Simulation summary

| formula | symmetry | system | functional | remark | result |
|---|---|---|---|---|---|
| ceria (CeO2) | Fm-3m | vacancy of O, net spin 0 μB at charge +2 and 1 μB at charge +1 | HISS | from an extrapolated curve; such barriers missed their lab check, and real ones can be far lower | classical electron-capture energy barrier from the crossing of the configuration-coordinate curves, initial charge +2 0.02 eV |
| TiN (titanium mononitride) | Fm-3m | free-standing (100) slab, 5.08 nm thick,, 24-layer slab at 300 K, current in the [001] direction | RPBE on rescaled r²SCAN geometries | not checked against measurements | width-normalised ballistic conductance for a chemical potential shift of -0.2 eV 66.1 G₀/nm; width-normalised ballistic conductance for a chemical potential shift of -0.1 eV 69.1 G₀/nm; width-normalised ballistic conductance for a chemical potential shift of +0.1 eV 73.4 G₀/nm; width-normalised ballistic conductance for a chemical potential shift of +0.2 eV 76.4 G₀/nm |
| 4H-SiC | P63mc | Ga on Si's site next to a vacancy of Si, on the hexagonal site of Si and the hexagonal site of Si, net spin 2 μB at charge -1 and 3 μB at charge -2 | DFT-r2SCAN | the same atoms are lower as another defect; the spin is unsure; may be a broken-symmetry spin state; the pair isn't bound at some charges; such values missed their lab check | emission FWHM at 0 K for electron capture in charge state -1 0.31 eV; emission bandwidth at 0 K for hole capture by a center of charge -2 0.31 eV |
| Co (cobalt) | Fm-3m | close-packed B-type step (triangular microfacet) on the (111) surface, no reconstruction, monolayer-high, from the (553) vicinal surface with 9.2 Å wide terraces | DFT-PBEsol | the same calculation in r2SCAN+rVV10 missed its lab check | step formation energy E_step per unit cell along the step 467 meV; step energy per unit length 190.9 meV/Å |